{"compound": "Mg2Pt5Au", "space_group": "Pbam", "system": "neutral Au vacancy, 32-atom cell, from the pure elements", "method": "SCAN+rVV10", "remark": "doubtful: it includes the strain energy of another functional's geometry", "E_f [eV]": 1.79}
{"compound": "In5GaP3As3", "space_group": "Cm", "system": "neutral Ga on the P site (site 1 of 3), 36-atom cell, from the pure elements", "method": "r2SCAN+rVV10+SOC", "remark": "doubtful: it includes the strain energy of another functional's geometry", "E_f [eV]": 2.28}
{"compound": "Mg8In", "space_group": "I4/mmm", "system": "neutral Mg vacancy (next to 1 In and 11 Mg), 27-atom cell, Mg-rich", "method": "r2SCAN+SOC", "remark": "doubtful: it includes the strain energy of another functional's geometry", "E_f [eV]": 0.92}
{"compound": "Ba3Ti2SnO9", "space_group": "P-3m1", "system": "neutral O vacancy (next to 1 Sn and 1 Ti), 30-atom cell, from the pure elements", "method": "r2SCAN meta-GGA", "E_f [eV]": 4.27}
{"compound": "NiAs-type MgSe", "system": "neutral Se self-interstitial, 36-atom cell, Se-rich", "method": "HSE06 hybrid DFT", "remark": "doubtful: it includes the strain energy of another functional's geometry", "E_f [eV]": 2.31}
{"compound": "La2AgAu3Sn4", "space_group": "P-4m2", "system": "neutral La vacancy, 30-atom cell, from the pure elements", "method": "HSE06 hybrid DFT", "remark": "doubtful: it includes the strain energy of another functional's geometry", "E_f [eV]": 4.00}
{"compound": "Ba2Pd3AuSn4", "space_group": "P-4m2", "system": "neutral B interstitial defect, 30-atom cell, from the pure elements", "method": "optB88-vdW", "remark": "doubtful: it includes the strain energy of another functional's geometry", "E_f [eV]": 2.34}
{"compound": "Sc6InN7", "space_group": "R-3", "system": "neutral N vacancy (next to 1 In and 5 Sc), 28-atom cell, from the pure elements", "method": "HSE06 hybrid DFT", "remark": "doubtful: it includes the strain energy of another functional's geometry", "E_f [eV]": 3.34}
{"compound": "AlAsSe3", "space_group": "C2/m", "system": "neutral Al on the As site, 30-atom cell, from the pure elements", "method": "rVV10", "E_f [eV]": -1.46}
{"compound": "Mg5AgIn4", "space_group": "P4/mmm", "system": "neutral In vacancy (site 2 of 2), 40-atom cell, from the pure elements", "method": "PET-OMAD-S (machine-learned potential)", "E_f [eV]": 0.86}
{"compound": "Ti6C5F", "space_group": "C2/m", "system": "neutral C vacancy (site 2 of 3), 36-atom cell, from the pure elements", "method": "r2SCAN meta-GGA", "E_f [eV]": 2.33}
{"compound": "BaAu2GaSi", "space_group": "P4/nmm", "system": "neutral Si vacancy, 30-atom cell, from the pure elements", "method": "OFR2", "remark": "doubtful: it includes the strain energy of another functional's geometry", "E_f [eV]": 0.45}